DFT results

B2 ScIr (Pm3̄m, cubic), r2SCAN-relaxed structure by r²SCAN -> product ρλ of resistivity and mean free path (constant mean free path) 29.7 ×10⁻¹⁶ Ω m²
Ca3Ni7B2 (R-3m), r2SCAN structure by PBEsol -> product ρλ of resistivity and mean free path (constant mean free path, along a) 48.0 ×10⁻¹⁶ Ω m², product ρλ of resistivity and mean free path (constant mean free path, along c) 23.0 ×10⁻¹⁶ Ω m², product ρλ of resistivity and mean free path (constant mean free path, from the conductivity's mean over directions) 35.2 ×10⁻¹⁶ Ω m²
CaSn₃ intermetallic (Pm3̄m, cubic), r2SCAN-relaxed structure by HSE06 (remark: the lattice has imaginary phonons at 295 K in one or more functionals) -> product ρλ of resistivity and mean free path (constant mean free path) 19.7 ×10⁻¹⁶ Ω m²
calcium rhodium boride CaRh₃B₂ (P6/mmm, hexagonal), r2SCAN-relaxed structure by HSE06 -> product ρλ of resistivity and mean free path (constant mean free path, along a) 30.9 ×10⁻¹⁶ Ω m², product ρλ of resistivity and mean free path (constant mean free path, along c) 17.8 ×10⁻¹⁶ Ω m², product ρλ of resistivity and mean free path (constant mean free path, from the conductivity's mean over directions) 24.8 ×10⁻¹⁶ Ω m²
Nb5Ge3 (P63/mcm), r2SCAN structure by LAK -> product ρλ of resistivity and mean free path (constant mean free path, along a) 35.3 ×10⁻¹⁶ Ω m², product ρλ of resistivity and mean free path (constant mean free path, along c) 20.7 ×10⁻¹⁶ Ω m², product ρλ of resistivity and mean free path (constant mean free path, from the conductivity's mean over directions) 28.6 ×10⁻¹⁶ Ω m²
Li₅Tl₂ intermetallic (R3̄m, rhombohedral), r2SCAN-relaxed structure by r2SCAN + SOC -> product ρλ of resistivity and mean free path (constant mean free path, along a) 13.3 ×10⁻¹⁶ Ω m², product ρλ of resistivity and mean free path (constant mean free path, along c) 17.0 ×10⁻¹⁶ Ω m², product ρλ of resistivity and mean free path (constant mean free path, from the conductivity's mean over directions) 14.3 ×10⁻¹⁶ Ω m²
antiperovskite Sc₃SnC, r2SCAN-relaxed structure by LAK -> product ρλ of resistivity and mean free path (constant mean free path) 20.0 ×10⁻¹⁶ Ω m²
VRh₃ intermetallic (Pm3̄m, cubic) by r2SCAN + SOC (remark: not checked against measurements) -> product ρλ of resistivity and mean free path (constant mean free path) 9.36 ×10⁻¹⁶ Ω m²
rhenium boride Re₃B (Cmcm, orthorhombic), r2SCAN cell and atomic positions, with b > c > a by LAK -> product ρλ of resistivity and mean free path (constant mean free path, along a) 7.31 ×10⁻¹⁶ Ω m², product ρλ of resistivity and mean free path (constant mean free path, along b) 16.8 ×10⁻¹⁶ Ω m², product ρλ of resistivity and mean free path (constant mean free path, along c) 8.13 ×10⁻¹⁶ Ω m², product ρλ of resistivity and mean free path (constant mean free path, from the conductivity's mean over directions) 9.39 ×10⁻¹⁶ Ω m²
lithium magnesium palladium antimonide LiMgPdSb (F4̄3m, cubic), r2SCAN-relaxed structure by PBEsol (remark: the lattice has imaginary phonons at 295 K in one or more functionals) -> product ρλ of resistivity and mean free path (constant mean free path) 41.8 ×10⁻¹⁶ Ω m²
LaIr2B2C (I4/mmm), r2SCAN structure by HSE06 -> product ρλ of resistivity and mean free path (constant mean free path, along a) 12.0 ×10⁻¹⁶ Ω m², product ρλ of resistivity and mean free path (constant mean free path, along c) 15.9 ×10⁻¹⁶ Ω m², product ρλ of resistivity and mean free path (constant mean free path, from the conductivity's mean over directions) 13.1 ×10⁻¹⁶ Ω m²
BaCuBi intermetallic (P6₃/mmc, hexagonal), r2SCAN-relaxed structure by r²SCAN (remark: without dispersion, so weakly bound layers or chains may lie too far apart; its Fermi surface is small, so slight doping could change this greatly; it has a gap, or nearly one, in some functional, so may be no metal) -> product ρλ of resistivity and mean free path (constant mean free path, along a) 844 ×10⁻¹⁶ Ω m², product ρλ of resistivity and mean free path (constant mean free path, along c) 1990 ×10⁻¹⁶ Ω m², product ρλ of resistivity and mean free path (constant mean free path, from the conductivity's mean over directions) 1040 ×10⁻¹⁶ Ω m²
C15 ZrMo₂ (Fd3̄m, cubic) by RPBE (remark: not checked against measurements) -> product ρλ of resistivity and mean free path (constant mean free path) 12.1 ×10⁻¹⁶ Ω m²
lanthanum rhenium silicide LaRe₂Si₂ (Imma, orthorhombic), crystal structure from r²SCAN, cell edges a, b, c in order of increasing length by HSE06 -> product ρλ of resistivity and mean free path (constant mean free path, along a) 20.9 ×10⁻¹⁶ Ω m², product ρλ of resistivity and mean free path (constant mean free path, along b) 29.7 ×10⁻¹⁶ Ω m², product ρλ of resistivity and mean free path (constant mean free path, along c) 131 ×10⁻¹⁶ Ω m², product ρλ of resistivity and mean free path (constant mean free path, from the conductivity's mean over directions) 33.7 ×10⁻¹⁶ Ω m²
Pt₃Ga intermetallic (I4/mcm, tetragonal), r2SCAN-relaxed structure by HSE06 (remark: the lattice has imaginary phonons at 295 K in one or more functionals) -> product ρλ of resistivity and mean free path (constant mean free path, along a) 12.3 ×10⁻¹⁶ Ω m², product ρλ of resistivity and mean free path (constant mean free path, along c) 15.5 ×10⁻¹⁶ Ω m², product ρλ of resistivity and mean free path (constant mean free path, from the conductivity's mean over directions) 13.2 ×10⁻¹⁶ Ω m²
CaNi4Sn2 (I4/mcm), r2SCAN structure by HSE06 -> product ρλ of resistivity and mean free path (constant mean free path, along a) 21.4 ×10⁻¹⁶ Ω m², product ρλ of resistivity and mean free path (constant mean free path, along c) 10.3 ×10⁻¹⁶ Ω m², product ρλ of resistivity and mean free path (constant mean free path, from the conductivity's mean over directions) 15.7 ×10⁻¹⁶ Ω m²
potassium niobium oxide KNb₄O₆ (P4/mmm, tetragonal), r2SCAN-relaxed structure by PBEsol -> product ρλ of resistivity and mean free path (constant mean free path, along a) 18.1 ×10⁻¹⁶ Ω m², product ρλ of resistivity and mean free path (constant mean free path, along c) 18.0 ×10⁻¹⁶ Ω m², product ρλ of resistivity and mean free path (constant mean free path, from the conductivity's mean over directions) 18.1 ×10⁻¹⁶ Ω m²
ZrAuGa intermetallic (P6̄m2, hexagonal), r2SCAN-relaxed structure by LAK -> product ρλ of resistivity and mean free path (constant mean free path, along a) 45.8 ×10⁻¹⁶ Ω m², product ρλ of resistivity and mean free path (constant mean free path, along c) 39.7 ×10⁻¹⁶ Ω m², product ρλ of resistivity and mean free path (constant mean free path, from the conductivity's mean over directions) 43.6 ×10⁻¹⁶ Ω m²
LaOsSi3 (I4mm), r2SCAN structure by r2SCAN + SOC -> product ρλ of resistivity and mean free path (constant mean free path, along a) 23.0 ×10⁻¹⁶ Ω m², product ρλ of resistivity and mean free path (constant mean free path, along c) 12.5 ×10⁻¹⁶ Ω m², product ρλ of resistivity and mean free path (constant mean free path, from the conductivity's mean over directions) 18.0 ×10⁻¹⁶ Ω m²
Ta₂Co intermetallic (I4/mcm, tetragonal), r2SCAN-relaxed structure by PBEsol -> product ρλ of resistivity and mean free path (constant mean free path, along a) 12.4 ×10⁻¹⁶ Ω m², product ρλ of resistivity and mean free path (constant mean free path, along c) 12.3 ×10⁻¹⁶ Ω m², product ρλ of resistivity and mean free path (constant mean free path, from the conductivity's mean over directions) 12.4 ×10⁻¹⁶ Ω m²
LaAu intermetallic (Cmcm, orthorhombic), r2SCAN cell and atomic positions, with b > c > a by r2SCAN + SOC -> product ρλ of resistivity and mean free path (constant mean free path, along a) 16.0 ×10⁻¹⁶ Ω m², product ρλ of resistivity and mean free path (constant mean free path, along b) 19.6 ×10⁻¹⁶ Ω m², product ρλ of resistivity and mean free path (constant mean free path, along c) 18.9 ×10⁻¹⁶ Ω m², product ρλ of resistivity and mean free path (constant mean free path, from the conductivity's mean over directions) 18.0 ×10⁻¹⁶ Ω m²
Zr₅SiSb₃ (P6₃/mcm, hexagonal), r2SCAN-relaxed structure by r²SCAN -> product ρλ of resistivity and mean free path (constant mean free path, along a) 35.7 ×10⁻¹⁶ Ω m², product ρλ of resistivity and mean free path (constant mean free path, along c) 20.5 ×10⁻¹⁶ Ω m², product ρλ of resistivity and mean free path (constant mean free path, from the conductivity's mean over directions) 28.6 ×10⁻¹⁶ Ω m²
CsCl-type LiTl, r2SCAN-relaxed structure by HSE06 -> product ρλ of resistivity and mean free path (constant mean free path) 8.73 ×10⁻¹⁶ Ω m²
Sr₁₀Al₄Si₆O (Immm, orthorhombic), crystal structure from r²SCAN, cell edges a, b, c in order of increasing length by r2SCAN + SOC -> product ρλ of resistivity and mean free path (constant mean free path, along a) 40.1 ×10⁻¹⁶ Ω m², product ρλ of resistivity and mean free path (constant mean free path, along b) 1550 ×10⁻¹⁶ Ω m², product ρλ of resistivity and mean free path (constant mean free path, along c) 1190 ×10⁻¹⁶ Ω m², product ρλ of resistivity and mean free path (constant mean free path, from the conductivity's mean over directions) 113 ×10⁻¹⁶ Ω m²